Computed values

crystal & space group & system & functional & remark & formation energy with Fermi level in mid gap [eV] \\
\hline
CaBi2Ta2O9 & Cmc21 & Mn on Ta's site, in the growth that favours it most & r2SCAN with HSE06 band edges & further charges may be stable & 0.47 \\